First-principles data

LAK on r²SCAN geometries gives an In atom (bonded to 5 O; 3.41 Å from the defect) at interstitial H (charge +1; as a hydroxyl; nearest metals In at 2.6 Å, In at 2.6 Å, In at 2.8 Å, Ga at 3.3 Å and In at 3.3 Å) in amorphous form of InGaZnO4 (remark: such values missed their lab check, which had only other elements; a learned potential made the glass) a ¹¹⁵In NMR quadrupolar coupling parameter C_Q of -130 MHz.